gaseous GeH(OH)3, name: trihydroxygermane by G0W0@ωB97X-D3(BJ)//ωB97X-D3(BJ) => binding energy of the occupied level numbered 7 from the HOMO, degenerate sets counted once 17.4 eV, binding energy of the occupied level numbered 8 from the HOMO, degenerate sets counted once 19.8 eV